First-principles data

| Formula | Case | Functional | Remark | Result |
|---|---|---|---|---|
| 4H-SiC (P63mc) doped with indium to 1.3×10²¹ cm⁻³ (2.78% of the carbon sites) | periodic neutral impurity centers of 3m symmetry, hexagonal site with a first shell of 4 Si, pristine r2SCAN lattice vectors, non-SOC calculation | HSE06 on r2SCAN geometries | not checked against measurements; another form is close in energy, and other methods may prefer it | calculated mean energy of the lowest majority-spin impurity band in the gap (above the valence band edge) 0.96 eV; calculated bottom of the lowest majority-spin impurity band in the gap (above the valence band edge) 0.87 eV; calculated top of the lowest majority-spin impurity band in the gap (above the valence band edge) 1.23 eV; filling of the lowest majority-spin impurity band in the gap 100 %; share on In of the lowest majority-spin impurity band in the gap 34 %; share on In's neighbors of the lowest majority-spin impurity band in the gap 28 % |
| 4H-SiC (P63mc) doped with aluminum to 1.3×10²¹ cm⁻³ (2.78% of the carbon sites) | neutral dopant in a periodic supercell, quasi-cubic site with 4 Si neighbors, undoped r2SCAN lattice parameters, 3m site symmetry, without SOC | TASK on r2SCAN geometries | not checked against measurements; another form is close in energy, and other methods may prefer it | calculated mean energy of the lowest majority-spin impurity band in the gap (above the valence band edge) 0.80 eV; calculated bottom of the lowest majority-spin impurity band in the gap (above the valence band edge) 0.49 eV; calculated top of the lowest majority-spin impurity band in the gap (above the valence band edge) 1.23 eV; filling of the lowest majority-spin impurity band in the gap 100 %; share on Al of the lowest majority-spin impurity band in the gap 21 %; share on Al's neighbors of the lowest majority-spin impurity band in the gap 33 % |
| In-doped 3C-SiC (F-43m) with 3.7% of the C sites substituted (1.8×10²¹ cm⁻³) | periodic dopants in charge state q = 0, undoped lattice parameters from r2SCAN, w/o SOC | TASK on r2SCAN geometries | not checked against measurements | calculated mean energy of the lowest majority-spin impurity band in the gap (above the valence band edge) 1.31 eV; calculated bottom of the lowest majority-spin impurity band in the gap (above the valence band edge) 0.84 eV; calculated top of the lowest majority-spin impurity band in the gap (above the valence band edge) 2.41 eV; filling of the lowest majority-spin impurity band in the gap 100 %; share on In of the lowest majority-spin impurity band in the gap 34 %; share on In's neighbors of the lowest majority-spin impurity band in the gap 28 % |